formula	system	method	remark	log10 of the ratio of the uptake rate on Ru(0001) to that on SiOCH at 150 °C
bare Ru(0001) versus methylated amorphous SiO₂ (a model of SiOCH), with 2.8 Si-CH₃ and 1.4 OH per nm²	initial uptake of tricarbonyl(trimethylenemethane)ruthenium after the inhibitor thiophene (100 Pa; a full layer wherever it stays), precursor gas at 10 Pa	transition-state theory on optB88-vdW//r2SCAN+rVV10 (no better than guessing on published processes)	r2SCAN+rVV10 missed its lab check on sticking probabilities; first steps on ideal surfaces, not a film's selectivity; one patch of a glass that a learned potential made; the slab may have a lower form; this approach missed its lab check on selectivity; uptake on Ru(0001) may be too high; uptake on SiOCH may be too low	4.4